rock-salt NaCl [Fm-3m], at 3 GPa by LDA -> calculated band gap 5.17 eV [measured: NaCl (Fm-3m) at ambient pressure: band gap = 8.75 eV]
CdSnSeTe [R3m] by GGA-PBE -> density of states within about 0.2 eV of the Fermi level 0.146 states/eV per atom, mean Fermi velocity 4.849 10⁵ m/s
SrPbHf2O6 [Pmm2], +3% biaxial strain in the (001) plane by PBE0@PBE -> calculated smallest direct gap 5.133 eV
barium cerium molybdenum sulfide (Ba2CeMoS6) [P4/mmm] by GGA-PBE (remark: doubtful) -> density of states within about 0.2 eV of the Fermi level 0.399 states/eV per atom
naquite (iron monosilicide), under uniaxial strain of +1.6% in the [001] direction by HSE (remark: doubtful: the step to a band edge, which was taken from another method's bands, may not hold here) -> calculated band gap 1.42 eV [measured: unstrained FeSi (B20, P213): band gap = 0.05 eV (at low temperature, approximate)]
indium aluminum nitride (In5AlN6) [P3m1] by PET-OMAD-S (machine-learned potential) -> formation energy -0.20 eV per atom
ordered Si0.5Sn0.5 [P-3m1] by PET-MAD-S 1.6 (machine-learned potential) -> elastic constant C44 24.07 GPa
CoTiNi2Ge4 [Pm] by r²SCAN -> density of states within about 0.2 eV of the Fermi level 0.477 states/eV per atom
aluminum phosphide (AlP2) [P6/mmm] by GGA-PBEsol -> mean Fermi velocity 11.72 10⁵ m/s
CuPt-ordered InP0.5As0.5, +2% biaxial strain in (0001), no Poisson relaxation by GFN1-xTB (tight binding) -> energy relative to the unstrained cell 8.851 meV/atom, mean in-plane stress, positive in tension 2.498 GPa
wurtzite LiF [P63mc] by PET-OMAD-S (machine-learned potential) -> bulk modulus 54 GPa [measured: LiF (Fm-3m): bulk modulus = 65 GPa]
Ge2N2O [Cmc21] by GGA-PBEsol (remark: doubtful) -> mean distance to the nearest neighbour 1.790 Å, shortest distance from Ge to its first shell of neighbours 1.766 Å
δ-zirconium dihydride [Fm-3m] by rev-vdW-DF2 (remark: doubtful: the cell is unstable against strain in DFT) -> elastic constant C11 101.1 GPa, elastic constant C12 162.9 GPa, elastic constant C44 -25.82 GPa
VCoNiSi [I-4m2], at 16 GPa by MACE-MPA-0 (machine-learned potential) -> volume 10.8 Å³ per atom
ordered Hf0.75Zr0.25O2 [Cmmm] by MACE-MPA-0 (machine-learned potential) -> volume 11.0 Å³ per atom
CdGa9 intermetallic [Amm2], at 2.5 GPa by LDA -> density of states within about 0.2 eV of the Fermi level 0.367 states/eV per atom
ordered Cd0.25Hg0.75S [P3m1] by GGA-PBEsol -> lowest optical phonon at the zone centre (negative if imaginary) 23.01 cm⁻¹
barium titanium ruthenium oxide (Ba2TiRuO6) [P4/mmm] by HSE (remark: doubtful) -> largest spin moment on one atom 1.129 μB
zirconium niobium oxide (ZrNbO4) [P2_12_12] by SevenNet-l3i5 (machine-learned potential) (remark: without LO-TO splitting) -> highest zone-center phonon frequency 584 cm⁻¹
Sr2CP2Cl2 [C2/m], (001) biaxial strain, ε = -2% by GLLB-SC -> calculated smallest direct gap 2.671 eV
Au6SbAsO8 [P23], fixed Ag6SbAsO8 cell by SCAN -> density of states within about 0.4 eV of the Fermi level 0.409 states/eV per atom
ordered RbCl0.6Br0.4 [Immm], fixed K5Cl3Br2 cell by optB88-vdW -> calculated smallest direct gap 4.885 eV
magnesium bismuth titanium oxide (MgBi2TiO6) [R3] by MACE-MPA-0 (machine-learned potential) -> volume 13.1 Å³ per atom
Zr2Nb3C2N3 [Cm], uniaxial [100] strain of +4.5%, laterally clamped by PET-OMAD-S (machine-learned potential) -> energy relative to the unstrained cell 27.54 meV/atom, uniaxial stress, positive in tension 16.80 GPa